Q: What does WC give for monoclinic InVO4 [No. 12] (remark: doubtful: it includes the strain energy of another functional's geometry)?
A: The enthalpy of formation is -2.09 eV atom⁻¹.

Task: estimate the rev-vdW-DF2 result for rhombohedral YSc3In4N8 [No. 160] (remark: doubtful: it includes the strain energy of another functional's geometry).
Answer: enthalpy of formation -0.94 eV atom⁻¹